Computed values

As measured, SiC (phase not stated) has an ionisation energy of 6.46 eV (p-type; sum of electron affinity and band gap). r2SCAN+rVV10 predicts that the (100) surface plane of SiC (space group Pmma) (9.0 Å slab) has an ionization potential of 4.47 eV.
PET-OMat-S+D3(BJ) (machine-learned potential) predicts that BiNbC2 (space group R3m) has a volume of 18.2 Å³ per atom.